Calculated properties

Task: estimate the vdW-DF2 result for N₂O adsorbed on the clean Cu(100) surface (molecular adsorption, coverage 0.99 nm⁻²) (remark: at best metastable, as a reacted form is lower in r2SCAN+rVV10).
Answer: shortest N-Cu bond length between adsorbate and surface 1.97 Å